Simulation summary

r2SCAN+U predicts that a (10-11)-oriented surface of rhombohedral Co1 O3 Ti1 (R-3) (terminated by O over Co) has a specific surface energy of 1.38 J m-2.
r2SCAN predicts that the (10-11) surface of Sc4PdPt2 (R-3m) (ending in Sc over Pt, Sc and Pd) has a specific surface energy of 1.49 J m-2.